Simulation summary

crystal, symmetry, system, theory, remark, result
Nb2Co3Zn2, R-3m, -, PBEsol+DMFT, -, maximum dynamically screened moment of a d shell in the paramagnetic state 0.579 μ_B; largest equal-time local magnetic moment of any d shell 1.743 μ_B; quasiparticle mass renormalization 1.697
Y3PSe2, -, "(10-10)-oriented film, around 14 Å thick, {211} surface in the parent cubic setting, substitutional Sc on the outermost Y sites", HSE06, -, theoretical VBM–CBM gap 0.00 eV
RbLaTl2Br6, R3, -, rVV10, doubtful: it relaxed to a cell whose proportions differ from the given one's by over 8%, K0 12 GPa
ordered Cd0.25Hg0.25Zn0.5Se, Pmm2, "Li dopant on a Hg site, 1/4 substitution", HSE06, doubtful: it includes the strain energy of another functional's geometry, substitutional energy -0.51 eV
PdNiGeSi, Pmn21, "(100) surface, 10.0 Å film", PBEsol, -, average DOS within approximately ±0.2 eV of the Fermi level 0.353 states/eV per atom
TaAu4(1 1 0) surface, I4/mmm, 4.1 Å thick film, PET-MAD-S 1.6 (machine-learned potential), -, surface energy 1.42 J/m2
CsRbPdSe2, Imm2, -, HISS, -, theoretical VBM–CBM gap 2.12 eV
CaGe2O5, Pbam, "B substituting for Ge (5-fold site), 1 in 8", r2SCAN, -, theoretical largest gap near EF 1.507 eV; theoretical energy gap between occupied and unoccupied states 0.906 eV
SnGeSi4N8, Pm, "neutral Ge-on-Si antisite (site 1 of 4), 28-atom cell, from the pure elements", MACE-MPA-0 (machine-learned potential), -, E_f 2.16 eV
ScTiAg4, P4/mmm, -, r2SCAN, -, mean atomic volume 17.7 A^3/atom
Nb3AsTe3, P63/m, -, r2SCAN, -, average DOS within approximately ±0.4 eV of the Fermi level 0.412 states/eV per atom
InSnBr3, R3c, -, HISS, -, theoretical VBM–CBM gap 2.29 eV